Calculations on Ag2ZnSnTe4 in I-4 with r2SCAN with spin-orbit coupling yield a signed inversion gap at the r2SCAN level (positive if normal, negative if inverted) of 0.27 eV.
With r2SCAN with spin-orbit coupling, we obtain for AgHg$_{2}$AlTe$_{4}$ in I$\bar{4}$2m, #121 a signed inversion gap at the r2SCAN level (positive if normal, negative if inverted) of 0.35 eV.